Computed values

formula  space group  method  result
BaSrLaI7  C2/m, monoclinic  r²SCAN+rVV10  density 2.84 g cm⁻³; cohesive energy 3.69 eV atom⁻¹
Co2Si5O12  P222  r²SCAN+U  density 2.82 g cm⁻³; decomposition energy ΔE_d (compound minus competing phases) 58 meV/atom